DFT results

Task: estimate the ωB97X-D3(BJ) result for gaseous ScCl2(OSiMe3)⁺ (doublet, cation of: dichloro(trimethylsiloxo)scandium).
Answer: Hirshfeld (stockholder) spin population on the Me3SiO ligand 0.99